First-principles data

Sc2MnIr2Sn (P-3m1, No. 164) was studied in AM05, where its density of states within about 0.2 eV of the Fermi level equals 0.641 states/eV per atom, its spin polarisation near the Fermi level equals -19.49 % and its largest spin moment on one atom equals 3.577 μB.
Within DFT (r2SCAN), Nb4CuSn (I422, No. 97) (same cell size and shape as Nb4CuGa) is found to have a density of states within about 0.2 eV of the Fermi level of 0.690 states/eV per atom.